First-principles data

rev-vdW-DF2 run on BMe3 adsorbed on bare TiN(100), intact molecule, surface coverage 0.86 nm^-2 finished: shortest bond from adsorbate C to surface Ti = 2.48 Å